First-principles data

r²SCAN, from the optical spectrum run on Ca-Mg-Al compound Ca2MgAl2 (space group Immm) finished: conduction-electron plasma energy = 4.54 eV
HSE06 run on potassium lithium yttrium fluoride K2LiYF6 (space group Fm-3m) finished: theoretical min. direct gap = 8.99 eV, mass density = 3.17 g/cc, energy relative to competing phases = 52 meV per atom
r²SCAN, of the electrons alone, at long wavelengths run on KBF4 (space group I-42m) finished: optical birefringence = 0.012, real part of the refractive index = 1.316; vs expt.: KBF4 (Pnma): size of the birefringence = 0.001; KBF4 (avogadrite, Pnma): refractive index = 1.3 (at 589 nm)
r2SCAN run on barium indium aluminum oxide Ba2InAlO5 (space group P6_3/mmc) finished: mass density = 5.61 g/cc, energy relative to competing phases = 18 meV per atom, cohesive energy per atom = 5.48 eV atom⁻¹